Simulation summary

At the HSE06 level, the complex formed by substitutional N on the O site and an O vacancy (N(O)–V(O)) in MgO (charge +2, spin 1/2, about C2 symmetry, nucleus: Mg with 5 O at 2.08 to 2.13 Å and 1 N at 2.22 Å, 2.22 Å from the atom with the most spin, mean of 2 alike) (remark: the sign means little, as η is near 1) shows a C_Q(²⁵Mg) of 1.35 MHz and a nuclear quadrupole coupling asymmetry η of 0.94.